DFT results

trigonal Sc2MnGeTe5 (space group P3m1); r2SCAN (remark: doubtful: it includes the strain energy of another functional's geometry); formation energy: -0.9 eV atom⁻¹